Simulation summary

In7Sb (Fm-3m) by r2SCAN meta-GGA → imaginary part of the interband dielectric function at 3 eV 7.4, imaginary part of the interband dielectric function at 5 eV 1.3
Ba2Zn4AlSi3 (P-4m2) by r2SCAN meta-GGA → Al quadrupolar coupling constant C_Q (absolute value) 13.2 MHz, highest Al NQR frequency 3.96 MHz
NiNb3S6 (P6_322) by r2SCAN meta-GGA → imaginary part of the interband dielectric function at 0.5 eV 10, imaginary part of the interband dielectric function at 0.75 eV 13, imaginary part of the interband dielectric function at 1 eV 12, imaginary part of the interband dielectric function at 1.25 eV 9.5, imaginary part of the interband dielectric function at 1.5 eV 6.0, imaginary part of the interband dielectric function at 2 eV 3.6
Mg13In3 (Amm2) by r2SCAN meta-GGA → n(In 5s) per atom summed over filled states 1.6, band center ε_5s − E_F of occupied In states -5.42 eV, n(In 5p) per atom summed over filled states 3.2, band center ε_5p − E_F of occupied In states -2.95 eV
LiH3As2O7 (C2/m) by r2SCAN meta-GGA → n(O 2p) per atom summed over filled states 5.0, VBM-referenced center of mass of the occupied O 2p partial DOS -2.42 eV
Pd9AuTe2 (P4/mmm) by r2SCAN meta-GGA → mean imaginary part of the interband dielectric function from 800 to 2500 nm 56
Tl3Mn2CrTe6 (C2/m) by HSE06 hybrid DFT → computed energy gap 0.00 eV
Cs4La3PuO8 (R-3m) by r2SCAN meta-GGA → magnetic moment at the Pu site 4.40 μB
YIr3B (Pm-3m) by r2SCAN meta-GGA → electronic density of states N(E_F) with SO coupling 0.48 per eV per atom, cohesive energy with SOC 6.54 eV/atom
AgInF6 (R-3) by r2SCAN meta-GGA → n(F 2p) per atom summed over filled states 5.6, VBM-referenced center of mass of the occupied F 2p partial DOS -2.23 eV
Ho2YbSe4 (Pnma) by r2SCAN+rVV10 → g(E_F) 0.36 per eV per atom
K2Ni(H2P2O7)2·2H2O (P-1) by r2SCAN+U → opposite-spin valence band edge below the VBM 0.02 eV, absolute difference between majority- and minority-spin CBM energies 0.65 eV